Computed values

## FeRb4TeCl12 (space group P4/mmm)
r2SCAN+U+rVV10 results
nearest-neighbour Fe–Cl distance: 2.38 Å
nearest-neighbour Te–Cl distance: 2.47 Å
nearest-neighbour Rb–Cl distance: 3.38 Å

## AlNb3C (space group Cmcm)
DFT (r2SCAN) results
nearest-neighbour Nb–C distance: 2.19 Å
nearest-neighbour Nb–Al distance: 2.71 Å

## Dy3Ni6Al2 (space group Im-3m)
DFT (r2SCAN) results
nearest-neighbour Ni–Al distance: 2.45 Å
nearest-neighbour Dy–Ni distance: 2.76 Å

## Ga5InMg6 (space group Immm)
DFT (r2SCAN) results
nearest-neighbour Mg–Ga distance: 2.88 Å
nearest-neighbour In–Ga distance: 3.04 Å

## SnZnPt6Ba2 (space group C2/m)
DFT (r2SCAN) results
nearest-neighbour Pt–Zn distance: 2.57 Å
nearest-neighbour Pt–Sn distance: 2.63 Å
nearest-neighbour Ba–Pt distance: 3.28 Å

## MnNb2 (space group I4/mmm)
DFT (r2SCAN) results
nearest-neighbour Nb–Mn distance: 2.66 Å

## MnHgBaBr4 (space group P21/m)
r2SCAN+U+rVV10 results
nearest-neighbour Mn–Br distance: 2.47 Å
nearest-neighbour Hg–Mn distance: 2.99 Å
nearest-neighbour Ba–Br distance: 3.20 Å

## NbTiGe2As2 (space group P4mm)
DFT (r2SCAN) results
nearest-neighbour Ge–Ge distance: 2.52 Å
nearest-neighbour Ti–As distance: 2.69 Å
nearest-neighbour Nb–As distance: 2.73 Å

## NiLaGe (space group P-6m2)
DFT (r2SCAN) results
nearest-neighbour Ni–Ge distance: 2.38 Å
nearest-neighbour La–Ni distance: 3.22 Å

## U2La2O7 (space group Fd-3m)
r2SCAN+U results
nearest-neighbour U–O distance: 2.25 Å
nearest-neighbour La–O distance: 2.43 Å

## TaRhGe (space group Pnma)
DFT (r2SCAN) results
nearest-neighbour Rh–Ge distance: 2.44 Å
nearest-neighbour Ta–Ge distance: 2.69 Å

## NpLaK2O6 (space group Fm-3m)
DFT (r2SCAN) results
nearest-neighbour Np–O distance: 2.01 Å
nearest-neighbour La–O distance: 2.38 Å
nearest-neighbour K–O distance: 3.11 Å

## ordered BaSn0.5Ge0.5 (space group P21/m)
DFT (r2SCAN) results
nearest-neighbour Sn–Ge distance: 2.82 Å
nearest-neighbour Ba–Ge distance: 3.51 Å

## UTl2S4 (space group Pbam)
r2SCAN+rVV10 results
nearest-neighbour U–S distance: 2.45 Å
nearest-neighbour Tl–S distance: 3.09 Å

## KSb3O4Cl2 (space group Amm2)
DFT (r2SCAN) results
nearest-neighbour Sb–O distance: 2.09 Å
nearest-neighbour K–O distance: 2.74 Å
nearest-neighbour K–Cl distance: 3.06 Å

## Al2CuZr8 (space group P4/mmm)
DFT (r2SCAN) results
nearest-neighbour Zr–Cu distance: 2.78 Å
nearest-neighbour Zr–Al distance: 3.05 Å
nearest-neighbour Zr–Zr distance: 3.08 Å